[HSEsol] Mg15CdTe32 [R-3]: calculated electronic band gap = 1.69 eV
[r2SCAN+rVV10] Te4S [C2]: calculated electronic band gap = 0.62 eV
[DFT (r2SCAN)] ScHf2N2 [Immm]: calculated electronic band gap = 0.00 eV
[hybrid DFT (HSE06)] Rb3MoN3 [C2/m]: calculated electronic band gap = 2.38 eV
[hybrid DFT (HSE06)] Sc3TaO7 [C2/m]: calculated electronic band gap = 4.64 eV
[DD-r2SCANH with spin-orbit coupling] LiHgTaS4 [I-4]: calculated electronic band gap = 2.37 eV
[hybrid DFT (HSE06)] Tl3TaTe4 [I-43m]: calculated electronic band gap = 1.94 eV
[DD-r2SCANH with spin-orbit coupling] K2ZnSnSe4 [I-42m]: calculated electronic band gap = 3.23 eV
[hybrid DFT (HSE06)] GaAl3P4 [Cm]: calculated electronic band gap = 2.38 eV
[hybrid DFT (HSE06)] Cs2ZnHfTe4 [C2/c]: calculated electronic band gap = 2.09 eV
[hybrid DFT (HSE06)] TaAs4O8F [P4mm]: calculated electronic band gap = 3.92 eV
[hybrid DFT (HSE06)] ScInSe3 [R3m]: calculated electronic band gap = 1.68 eV
[DFT (r2SCAN)] La2Zn17 [R-3m]: calculated electronic band gap = 0.00 eV
[hybrid DFT (HSE06)] CdIn2SnN4 [Pmn21]: calculated electronic band gap = 0.78 eV
[hybrid DFT (HSE06)] CsBC5 [P-6m2]: calculated electronic band gap = 0.71 eV
[DFT (PBEsol)] CaZn [Pm-3m]: calculated electronic band gap = 0.00 eV
[hybrid DFT (HSE06)] Sr3Ca2YAlSn5O18 [P21]: calculated electronic band gap = 4.19 eV
[DD-r2SCANH with spin-orbit coupling] Cu2BeO2 [I4/mmm]: calculated electronic band gap = 3.02 eV
[hybrid DFT (HSE06)] TlLaS2 [R-3m]: calculated electronic band gap = 2.62 eV
[r2SCAN+U] Bi3Ni2TaO9 [P21/c]: calculated electronic band gap = 3.04 eV
[HSEsol] Hf2ZrGeO8 [I-42m]: calculated electronic band gap = 6.06 eV
[DFT (r2SCAN)] CrPd [Cmcm]: calculated electronic band gap = 0.00 eV
[DFT (r2SCAN)] Ni5Ag7Zn2Al2Ge2 [P4/mmm]: calculated electronic band gap = 0.00 eV
[TASK] NaLiB2C2 [P-6m2]: calculated electronic band gap = 1.01 eV
[DD-RSH-CAM with spin-orbit coupling] NaMgBrCl2 [Pnma]: calculated electronic band gap = 7.21 eV
[r2SCAN+rVV10] NbO2 [Pbcn]: calculated electronic band gap = 0.00 eV [experiment: NbO2 (I41/a): band gap = 0.88 eV]
[DD-r2SCANH with spin-orbit coupling] Na2SnGeI3Br3 [R3]: calculated electronic band gap = 2.61 eV
[r2SCANh] HfW2O8 [C2/c]: calculated electronic band gap = 4.51 eV
[DFT (r2SCAN)] spinel ZnGa2O4 [Fd-3m]: calculated electronic band gap = 3.23 eV
[hybrid DFT (HSE06)] 2H-BaNiO3: calculated electronic band gap = 3.25 eV
[hybrid DFT (HSE06)] AgCl [P4/nmm]: calculated electronic band gap = 2.55 eV [experiment: AgCl (Fm-3m): band gap = 3.2 eV (298 K)]
[DFT (r2SCAN)] ScHfTi [Ama2]: calculated electronic band gap = 0.00 eV